{"formula": "(Sc, W) co-doped rutile TiO2 with 2 Sc and 1 W on Ti sites in 8 formula units", "case": "zero-stress geometry, most favorable configuration found, SG Imm2, directions from the ideal rutile cell, a ≤ b", "xc": "GGA-PBEsol", "remark": "the same calculation in PBEsol on the r2SCAN+rVV10 structure missed its lab check", "electronic contribution to the permittivity along a": 6.24, "ε∞ (E ∥ b)": 6.24, "ε∞ (E ∥ c)": 7.23}
{"formula": "(Sr, Ta) co-doped rutile TiO2 with 1 Sr and 2 Ta on Ti sites in 8 formula units", "case": "minimum-energy configuration among those examined, no residual stress, sp. gr. Cm, rutile parent-cell axes (a ≤ b)", "xc": "LDA", "remark": "the same calculation in PBEsol on the r2SCAN+rVV10 structure missed its lab check", "electronic contribution to the permittivity along a": 5.64, "ε∞ (E ∥ b)": 5.64, "ε∞ (E ∥ c)": 6.49}
{"formula": "Ge-doped rutile TiO2 (1 Ge replacing Ti in 8 formula units)", "case": "(110) epilayer with 0% strain along both in-plane directions, space group C2/m, axes as in undistorted rutile, ordered a ≤ b", "xc": "GGA-PBEsol", "remark": "the same calculation in PBEsol on the r2SCAN+rVV10 structure missed its lab check; for one orientation of the dopants", "electronic contribution to the permittivity along a": 6.76, "ε∞ (E ∥ b)": 6.76, "ε∞ (E ∥ c)": 8.14}
{"formula": "Al-substituted rutile TiO2 (8-f.u. supercell, 2 Al_Ti, 1 oxygen vacancy)", "case": "lowest arrangement found, (110) film strained 50% of the way to the lattice of SnO2, space group P1, the ideal rutile cell's axes a ≤ b", "xc": "GGA-PBEsol", "remark": "the same calculation in PBEsol on the r2SCAN+rVV10 structure missed its lab check; its symmetry isn't settled", "electronic contribution to the permittivity along a": 5.66, "ε∞ (E ∥ b)": 5.67, "ε∞ (E ∥ c)": 6.00}
{"formula": "Ti-site-substituted SrTiO3 in the perovskite structure (1 Zr per 4 f.u.)", "case": "epitaxial (111) film, misfit strain -2%, P1 symmetry, a ≤ b ≤ c in pseudocubic notation", "xc": "GGA-PBEsol", "remark": "the same calculation in PBEsol on the r2SCAN+rVV10 structure missed its lab check; for one orientation of the dopants", "electronic contribution to the permittivity along a": 5.72, "ε∞ (E ∥ b)": 5.76, "ε∞ (E ∥ c)": 5.61}
{"formula": "anatase TiO2 co-doped with 1 B substituting for Ti and 1 interstitial H per 8 formula units", "case": "most stable configuration found, fully relaxed cell, P1 symmetry, ideal anatase axes with a ≤ b", "xc": "PBEsol on r²SCAN+rVV10 geometries", "remark": "this method missed its lab check", "electronic contribution to the permittivity along a": 6.01, "ε∞ (E ∥ b)": 6.30, "ε∞ (E ∥ c)": 5.52}
{"formula": "perovskite SrHfO3 with 2 Ba for Sr in 8 formula units", "case": "one quasi-random cell, stress-free, space group P21/m, pseudocubic axes a ≤ b ≤ c", "xc": "LDA", "remark": "the same calculation in PBEsol on the r2SCAN+rVV10 structure missed its lab check", "electronic contribution to the permittivity along a": 4.52, "ε∞ (E ∥ b)": 4.53, "ε∞ (E ∥ c)": 4.57}
{"formula": "rutile TiO2 with 3 Sn for Ti in 8 formula units", "case": "one quasi-random cell, stress-free, space group Imm2, the ideal rutile cell's axes a ≤ b", "xc": "LDA", "remark": "the same calculation in PBEsol on the r2SCAN+rVV10 structure missed its lab check; functionals give different space groups", "electronic contribution to the permittivity along a": 5.89, "ε∞ (E ∥ b)": 5.89, "ε∞ (E ∥ c)": 6.90}
{"formula": "anatase TiO2 co-doped with 1 In substituting for Ti and 1 interstitial Li per 8 formula units", "case": "minimum-energy configuration among those tried, stress σ = 0, SG Cm, ideal anatase axes a ≤ b", "xc": "GGA-PBEsol", "remark": "the same calculation in PBEsol on the r2SCAN+rVV10 structure missed its lab check", "electronic contribution to the permittivity along a": 6.25, "ε∞ (E ∥ b)": 6.21, "ε∞ (E ∥ c)": 5.82}
{"formula": "SrTiO3 perovskite with 2 Gd on Sr sites and 1 strontium vacancy per 8 f.u.", "case": "lowest arrangement found, stress-free, space group Pmm2, pseudocubic axes a ≤ b ≤ c", "xc": "GGA-PBEsol", "remark": "the same calculation in PBEsol on the r2SCAN+rVV10 structure missed its lab check", "electronic contribution to the permittivity along a": 6.06, "ε∞ (E ∥ b)": 6.08, "ε∞ (E ∥ c)": 5.21}
{"formula": "perovskite-structured LaAlO3", "case": "stress-free, space group Imma, pseudocubic axes a ≤ b ≤ c", "xc": "r²SCAN+rVV10", "remark": "not checked against measurements; its symmetry isn't settled; from finite fields, so perhaps 2-3% low", "electronic contribution to the permittivity along a": 4.37, "ε∞ (E ∥ b)": 4.41, "ε∞ (E ∥ c)": 4.42}
{"formula": "perovskite-structured BaTiO3", "case": "(001) film clamped to the lattice of SrMoO3, space group Cm, pseudocubic axes a ≤ b", "xc": "PBEsol on r²SCAN+rVV10 geometries", "remark": "this method missed its lab check", "electronic contribution to the permittivity along a": 6.20, "ε∞ (E ∥ b)": 6.20, "ε∞ (E ∥ c)": 5.62}
{"formula": "anatase TiO2 co-doped with 2 La substituting for Ti and 2 interstitial Li per 8 formula units", "case": "space group P-1, lowest-energy configuration sampled, fully relaxed at zero pressure, a ≤ b in the parent anatase frame", "xc": "GGA-PBEsol", "remark": "the same calculation in PBEsol on the r2SCAN+rVV10 structure missed its lab check; the anatase cell is partly reconstructed", "electronic contribution to the permittivity along a": 5.90, "ε∞ (E ∥ b)": 5.45, "ε∞ (E ∥ c)": 5.31}
{"formula": "anatase TiO2 co-doped with 2 Ga substituting for Ti and 2 interstitial H per 8 formula units", "case": "most stable configuration found, fully relaxed cell, P21 symmetry, ideal anatase axes with a ≤ b", "xc": "PBEsol on r²SCAN+rVV10 geometries", "remark": "this method missed its lab check", "electronic contribution to the permittivity along a": 6.18, "ε∞ (E ∥ b)": 6.18, "ε∞ (E ∥ c)": 5.26}
{"formula": "rutile TiO2 with 1 Ba for Ti and 2 Ta for Ti in 8 formula units", "case": "lowest arrangement found, stress-free, space group Cm, the ideal rutile cell's axes a ≤ b", "xc": "PBEsol on r²SCAN+rVV10 geometries", "remark": "this method missed its lab check; the rutile cell is probably only metastable; the rutile cell is partly reconstructed", "electronic contribution to the permittivity along a": 4.79, "ε∞ (E ∥ b)": 4.79, "ε∞ (E ∥ c)": 5.56}
{"formula": "Be-doped rutile TiO2 with 1 Be replacing Ti and 2 interstitial H per 8 formula units", "case": "lowest-energy configuration found, relaxed to zero stress, space group P1, parent rutile axes with a ≤ b", "xc": "PBEsol on r²SCAN+rVV10 geometries", "remark": "this method missed its lab check; the rutile cell is partly reconstructed", "electronic contribution to the permittivity along a": 6.14, "ε∞ (E ∥ b)": 6.15, "ε∞ (E ∥ c)": 6.75}
{"formula": "perovskite (SrTiO3)_8 containing 4 Sr-site La and 4 Ti-site Sc", "case": "one special quasirandom structure, stress-free, space group P1, pseudo-cubic axes ordered a ≤ b ≤ c", "xc": "LDA", "remark": "the same calculation in PBEsol on the r2SCAN+rVV10 structure missed its lab check", "electronic contribution to the permittivity along a": 5.43, "ε∞ (E ∥ b)": 5.44, "ε∞ (E ∥ c)": 5.51}
{"formula": "aluminum- and tantalum-doped TiO2 anatase (1 Al and 1 Ta in place of titanium in 8 formula units)", "case": "space group P-42m, lowest-energy configuration sampled, fully relaxed at zero pressure, a ≤ b in the parent anatase frame", "xc": "LDA", "remark": "the same calculation in PBEsol on the r2SCAN+rVV10 structure missed its lab check", "electronic contribution to the permittivity along a": 6.19, "ε∞ (E ∥ b)": 6.19, "ε∞ (E ∥ c)": 5.69}
{"formula": "anatase phase of TiO2", "case": "pseudomorphic (112) layer, biaxial strain ε∥ = +1%, C2/c, indexed on the ideal anatase cell with b ≥ a", "xc": "LDA", "remark": "the same calculation in PBEsol on the r2SCAN+rVV10 structure missed its lab check", "electronic contribution to the permittivity along a": 6.90, "ε∞ (E ∥ b)": 6.90, "ε∞ (E ∥ c)": 6.31}
{"formula": "Nd-substituted anatase TiO2 with 2 Nd on the Ti sublattice and 1 vacancy on the O sublattice per 8 f.u.", "case": "most stable configuration found, fully relaxed cell, P1 symmetry, ideal anatase axes with a ≤ b", "xc": "PBEsol on r²SCAN+rVV10 geometries", "remark": "this method missed its lab check; the anatase cell is probably only metastable; the anatase cell is partly reconstructed", "electronic contribution to the permittivity along a": 5.22, "ε∞ (E ∥ b)": 4.85, "ε∞ (E ∥ c)": 4.93}
{"formula": "Al-substituted rutile TiO2 (16-f.u. supercell, 2 Al_Ti, 1 oxygen vacancy)", "case": "lowest arrangement found, (101) film at 0% biaxial strain, space group Fmm2, the ideal rutile cell's axes", "xc": "PBEsol on r²SCAN+rVV10 geometries", "remark": "this method missed its lab check; functionals give different space groups; for one orientation of the dopants", "electronic contribution to the permittivity along a": 6.22, "ε∞ (E ∥ b)": 6.22, "ε∞ (E ∥ c)": 7.68}
{"formula": "anatase TiO2 with 1 Ga for Ti and 1 Ta for Ti in 8 formula units", "case": "lowest arrangement found, stress-free, space group P-42m, the ideal anatase cell's axes a ≤ b", "xc": "GGA-PBEsol", "remark": "the same calculation in PBEsol on the r2SCAN+rVV10 structure missed its lab check", "electronic contribution to the permittivity along a": 6.25, "ε∞ (E ∥ b)": 6.25, "ε∞ (E ∥ c)": 5.76}
{"formula": "TiO2 in the rutile structure with Sc on 2 of the Ti sites and Cl on 2 of the O sites in 8 formula units", "case": "lowest arrangement found, stress-free, space group Imma, the ideal rutile cell's axes a ≤ b", "xc": "PBEsol on r²SCAN+rVV10 geometries", "remark": "this method missed its lab check", "electronic contribution to the permittivity along a": 6.21, "ε∞ (E ∥ b)": 6.21, "ε∞ (E ∥ c)": 6.95}
{"formula": "8-formula-unit perovskite SrTiO3 cell containing 1 In in place of Ti and 1 H on interstitial sites", "case": "most favorable arrangement found, cell and ions relaxed, space group P1, referred to pseudo-cubic axes a ≤ b ≤ c", "xc": "PBEsol on r²SCAN+rVV10 geometries", "remark": "this method missed its lab check", "electronic contribution to the permittivity along a": 5.69, "ε∞ (E ∥ b)": 5.44, "ε∞ (E ∥ c)": 5.40}
{"formula": "Ti-site-substituted SrTiO3 in the perovskite structure (7 Hf per 8 f.u.)", "case": "unstressed P-1 structure, one quasi-random configuration, a ≤ b ≤ c in pseudocubic notation", "xc": "LDA", "remark": "the same calculation in PBEsol on the r2SCAN+rVV10 structure missed its lab check", "electronic contribution to the permittivity along a": 4.64, "ε∞ (E ∥ b)": 4.66, "ε∞ (E ∥ c)": 4.67}
{"formula": "Si-substituted anatase TiO2 (1 Si on Ti sites per 8 formula units)", "case": "pseudomorphic (001) layer, biaxial strain ε∥ = 0%, P-42m, indexed on the ideal anatase cell with b ≥ a", "xc": "GGA-PBEsol", "remark": "the same calculation in PBEsol on the r2SCAN+rVV10 structure missed its lab check", "electronic contribution to the permittivity along a": 6.40, "ε∞ (E ∥ b)": 6.40, "ε∞ (E ∥ c)": 6.03}
{"formula": "Al-substituted rutile TiO2 (16-f.u. supercell, 2 Al_Ti, 1 oxygen vacancy)", "case": "lowest arrangement found, (101) film clamped to the lattice of IrO2, space group Cm, the ideal rutile cell's axes", "xc": "PBEsol on r²SCAN+rVV10 geometries", "remark": "this method missed its lab check; the rutile cell can't hold a distortion that may lower it; functionals give different space groups; for one orientation of the dopants", "electronic contribution to the permittivity along a": 6.36, "ε∞ (E ∥ b)": 6.17, "ε∞ (E ∥ c)": 7.69}
{"formula": "Te-doped rutile TiO2 (1 Te replacing Ti in 16 formula units)", "case": "stress-free, space group Fmm2, the ideal rutile cell's axes a ≤ b", "xc": "PBEsol on r²SCAN+rVV10 geometries", "remark": "this method missed its lab check; its symmetry isn't settled", "electronic contribution to the permittivity along a": 7.76, "ε∞ (E ∥ b)": 7.76, "ε∞ (E ∥ c)": 9.38}
{"formula": "Ti-site-substituted SrTiO3 in the perovskite structure (1 Hf per 4 f.u.)", "case": "(001) thin film with in-plane lattice fixed to that of SrRuO3, P4 symmetry, pseudocubic notation with a ≤ b", "xc": "PBEsol on r²SCAN+rVV10 geometries", "remark": "this method missed its lab check; functionals give different space groups; for one orientation of the dopants", "electronic contribution to the permittivity along a": 5.68, "ε∞ (E ∥ b)": 5.68, "ε∞ (E ∥ c)": 5.48}
{"formula": "Sr-site-substituted SrHfO3 in the perovskite structure (6 Ca per 8 f.u.)", "case": "unstressed P21/m structure, one quasi-random configuration, a ≤ b ≤ c in pseudocubic notation", "xc": "GGA-PBEsol", "remark": "the same calculation in PBEsol on the r2SCAN+rVV10 structure missed its lab check", "electronic contribution to the permittivity along a": 4.40, "ε∞ (E ∥ b)": 4.45, "ε∞ (E ∥ c)": 4.48}
{"formula": "yttrium- and phosphorus-doped TiO2 anatase (1 Y and 1 P in place of titanium in 8 formula units)", "case": "minimum-energy configuration among those tried, stress σ = 0, SG Cm, ideal anatase axes a ≤ b", "xc": "LDA", "remark": "the same calculation in PBEsol on the r2SCAN+rVV10 structure missed its lab check; the anatase cell is partly reconstructed", "electronic contribution to the permittivity along a": 5.99, "ε∞ (E ∥ b)": 5.96, "ε∞ (E ∥ c)": 5.22}
{"formula": "Ti-site co-substituted SrTiO3 perovskite (1 Sc + 1 Ta, 8-f.u. cell)", "case": "most stable configuration found, fully relaxed, monoclinic Cm, pseudocubic a ≤ b ≤ c", "xc": "LDA", "remark": "the same calculation in PBEsol on the r2SCAN+rVV10 structure missed its lab check; functionals give different space groups", "electronic contribution to the permittivity along a": 5.73, "ε∞ (E ∥ b)": 5.87, "ε∞ (E ∥ c)": 5.87}